crystal  symmetry  case  method  largest paramagnetic-state d-shell local moment at long times [Bohr magnetons]  maximum equal-time d-shell moment [Bohr magnetons]
hexagonal SnInTi4C2  P-6m2  In-site Al (Al_In), 1 out of 4  PBEsol+DMFT  0.086  1.580